## monoclinic Ba2Sb2O2Se3 [C2/m], (001) face, terminated by a half layer of Se over Sb, Se and O
r²SCAN+rVV10 results
surface energy σ: 0.45 J/m²

## A15 SnZr3, (211) face, terminated by Zr over ZrSn
r2SCAN meta-GGA results
surface energy σ: 1.53 J/m²